Computed values

With r2SCAN-D4/SMD//B3LYP-D4 with no outer waters, we obtain for the substitution of H3SiO4⁻ for H2O in aqueous [Al(H2O)6]³⁺ to form [Al(H3SiO4)(H2O)5]²⁺ (ligand, in any protonation state: silicate) (remark: the same calculation in ωB97M-V/SMD missed its lab check; the method's mean absolute error on like measurements is 8.8 log units) a log10 of the binding constant at 25 °C of 20.2.